| Crystal | Case | Functional | Remark | Result |
|---|---|---|---|---|
| the gas-phase ligand exchange NbF5 + SiH2Cl2 → NbHF4 + SiHCl2F | - | PW6B95-D3(BJ)//ωB97X-D3(BJ) | not checked against measurements | 298 K reaction enthalpy 16.5 kJ mol⁻¹ |
| Al(CH3)3 + SiF2 → Al(SiF2CH3)(CH3)2 (insertion, gas phase) | - | CCSD(T)//ωB97X-D3(BJ) | - | 298 K reaction enthalpy -131.5 kJ mol⁻¹ |
| gas-phase reaction Al(N(CH3)2)2(acac) → Al(N(CH3)2)2 + acac | acac: acetylacetonate | ωB97M(2)//PBE0-D3(BJ) | not checked against measurements | ΔH_298K of reaction 560.6 kJ mol⁻¹ |
| the gas-phase reaction GeMe3(NHiPr) → GeHMe3 + HN=CMe2 | - | r2SCAN-D4//PBE0-D3(BJ) | not checked against measurements | ΔH_298K for the reaction 84.6 kJ mol⁻¹ |
| gas-phase reaction MoOF4 + Si(O)(OSiH3)2 → MoO(OSiF(OSiH3)2)F3 | second reactant: a molecular model of a silanone, which is an Si=O; surface modeled: silica | r2SCAN-D4//ωB97X-D3(BJ) | not checked against measurements; the new group bends back onto the metal, which a surface may not allow | 298 K reaction enthalpy -338.5 kJ mol⁻¹ |
| gas-phase protolysis SiH3N(CH3)2 + N2H4 → SiH2(N(CH3)2)(NHNH2) + H2 | - | PW6B95-D3(BJ)//ωB97X-D3(BJ) | - | 298 K reaction enthalpy -58.4 kJ mol⁻¹ |
| abstraction reaction NbI5 + SiH3 → NbI4 + SiH3I in the gas phase | - | r2SCAN-D4//ωB97X-D3(BJ) | the same calculation in ωB97M-V missed its lab check on transition metals' reaction enthalpies | 298 K reaction enthalpy -161.9 kJ mol⁻¹ |
| gas-phase abstraction Rh(cod)Cp + CH3 → Rh(cyclo[CH2CH2CHCHCH2CHCHCH])Cp + CH4 | cod: 1,5-cyclooctadiene | PW6B95-D3(BJ)//ωB97X-D3(BJ) | the same calculation in ωB97M-V missed its lab check on transition metals' reaction enthalpies | 298 K reaction enthalpy -79.3 kJ mol⁻¹ |
| the gas-phase reaction TiCl3(NEt2) → TiCl3(NHEt) + C2H4 | - | ωB97M-V//PBE0-D3(BJ) | not checked against measurements | ΔH_298K for the reaction 86.2 kJ mol⁻¹; ΔGr at 298 K and 1 bar 36 kJ mol⁻¹; ΔGr at 500 K and 1 bar 0.0 kJ mol⁻¹; ΔGr at 700 K and 1 bar -35 kJ mol⁻¹ |
| the gas-phase reaction HfCp(NMe2)3 + HF → HfCpF(NMe2)2 + HNMe2 | - | PBE0-D3(BJ) | not checked against measurements | ΔH_298K for the reaction -112.5 kJ mol⁻¹; reaction entropy at 298 K and 1 bar 32 J/(mol K) |
| gas-phase reaction Al(EtCp)I2 → Al(cyclo[C(CH2)CHCHCHCH])I2 + CH3 | - | RPBE//PBE0-D3(BJ) | not checked against measurements | ΔH_298K of reaction 269.6 kJ mol⁻¹ |
| gas-phase reaction SiCl3CH2CHCH2 → SiCl3CHCHCH2 + H | - | ωB97M-V//PBE0-D3(BJ) | not checked against measurements | ΔH_298K of reaction 359.1 kJ mol⁻¹ |
| the gas-phase oxidative addition Ru(CH2CHCHCH2)(CO)2 + SiH2Cl2 → RuH(CH2CHCHCH2)(SiHCl2)(CO)2 | - | r2SCAN-D4//ωB97X-D3(BJ) | the same calculation in ωB97M-V missed its lab check on transition metals' reaction enthalpies; a species has a lower, rearranged form; the path may end in a higher isomer of the product | 298 K reaction enthalpy -112.9 kJ mol⁻¹ |
| the gas-phase reaction GeMe4 + HF → GeMe3F + CH4 | - | CCSD(T)//PBE0-D3(BJ) | - | ΔH_298K for the reaction -90.8 kJ mol⁻¹ |
| gas-phase reaction MoO2 → MoO + O | - | ωB97M(2)//PBE0-D3(BJ) | not checked against measurements | ΔH_298K of reaction 643.9 kJ mol⁻¹ |
| protonolysis reaction RhCl(CO)2 + (CH3)3CNH2 → Rh((CH3)3CNH)(CO)2 + HCl in the gas phase | - | CCSD(T)//ωB97X-D3(BJ) | the same calculation in ωB97M-V missed its lab check on transition metals' reaction enthalpies | 298 K reaction enthalpy 53.2 kJ mol⁻¹ |
| the gas-phase protolysis Rh(C2H4)2(acac) + CH3OH → Rh(C2H4)2(CH3O) + Hacac | Hacac: acetylacetone (enol), acac: acetylacetonate | PW6B95-D3(BJ)//ωB97X-D3(BJ) | the same calculation in ωB97M-V missed its lab check on transition metals' reaction enthalpies | 298 K reaction enthalpy 129.1 kJ mol⁻¹ |
| gas-phase reaction VOCl3 + H2O → VOCl2(OH) + HCl | - | PBE0-D3(BJ) | not checked against measurements | ΔH_298K for the reaction 6.9 kJ mol⁻¹; reaction entropy at 298 K and 1 bar 1 J/(mol K) |
| gas-phase reaction MoOBr3 → MoOBr2 + Br | - | RPBE//PBE0-D3(BJ) | not checked against measurements | ΔH_298K of reaction 263.0 kJ mol⁻¹ |
| gas-phase silylation reaction In(CH3)3 + SiHCl3 → In(SiCl3)(CH3)2 + CH4 | - | r2SCAN-D4//ωB97X-D3(BJ) | not checked against measurements | 298 K reaction enthalpy -63.2 kJ mol⁻¹ |
| gas-phase reaction Sc(OMe)3 + H2O → Sc(OH)(OMe)2 + MeOH | - | PBE0-D3(BJ) | not checked against measurements | ΔH_298K for the reaction 9.0 kJ mol⁻¹; reaction entropy at 298 K and 1 bar 14 J/(mol K) |
| protonolysis reaction MoOF4(g) + HCOOH(g) → MoO(HCOO)F3(g) + HF(g) | - | PW6B95-D3(BJ)//ωB97X-D3(BJ) | the same calculation in ωB97M-V missed its lab check on transition metals' reaction enthalpies | 298 K reaction enthalpy 19.1 kJ mol⁻¹ |
| gas-phase reaction Zr(NMe2)4 + H2O → Zr(NMe2)3(OH) + HNMe2 | - | ωB97M-V//PBE0-D3(BJ) | not checked against measurements | ΔH_298K for the reaction -64.1 kJ mol⁻¹; ΔGr at 298 K and 1 bar -78 kJ mol⁻¹; ΔGr at 500 K and 1 bar -89 kJ mol⁻¹; ΔGr at 700 K and 1 bar -100 kJ mol⁻¹ |
| the gas-phase abstraction Ru(dmbd)(CO)3 + NH2 → Ru(CH3C(CH2)C(CH2)CH2)(CO)3 + NH3 | dmbd: 2,3-dimethylbutadiene | PW6B95-D3(BJ)//ωB97X-D3(BJ) | the same calculation in ωB97M-V missed its lab check on transition metals' reaction enthalpies | 298 K reaction enthalpy -61.9 kJ mol⁻¹ |